DFT results

Q: What does r2SCAN give for B2 IrAl (No. 221) (under uniaxial strain of -2.25% in the [001] direction) (remark: without LO-TO splitting)?
A: The top zone-centre optical mode is 301 1/cm.

Q: What does r2SCAN give for CsRbThPbS4 (No. 10) (remark: without LO-TO splitting)?
A: The top zone-centre optical mode is 289 1/cm.